[DFT-PBEsol] D022 VPt3 (I4/mmm, No. 139), substitutional Sb impurity at the vanadium site, 1-in-8 replacement: energy of substitution = 1.50 eV
[DFT-PBEsol] ordered Si0.5Ge0.5 (Cmc2_1, No. 36), substitutional As impurity at the Ge site (next to 3 Ge and 1 Si), 1-in-18 replacement: energy of substitution = 0.30 eV
[DFT-r2SCAN] Ag5PO4Se (P4/nmm, No. 129), substitutional Sn impurity at the P site, 1-in-4 replacement: energy of substitution = 5.63 eV
[DFT-r2SCAN] In2Ga5As2Sb5 (Imm2, No. 44), substitutional Te impurity at the As site, 1-in-4 replacement (remark: doubtful): energy of substitution = 0.41 eV
[DFT-HSE06] Cu2ZnAl2 (P2/c, No. 13), substitutional Ga impurity at the Zn site, 1-in-6 replacement (remark: doubtful: it includes the strain energy of another functional's geometry): energy of substitution = -0.13 eV
[DFT (LDA)] MgHgZn2Se4 (I-42m, No. 121), substitutional Cu impurity at the Zn site, 1-in-8 replacement (remark: doubtful: it includes the strain energy of another functional's geometry): energy of substitution = 1.67 eV
[DFT-r2SCAN] MgHfZn11 (P-1), Li substituting for Zn (site 5 of 7), 1 in 22: energy of substitution = -0.20 eV
[DFT-PBEsol] HfZr2MoN4 (P3m1, No. 156), substitutional Nb impurity at the Hf site, 1-in-4 replacement: energy of substitution = 0.84 eV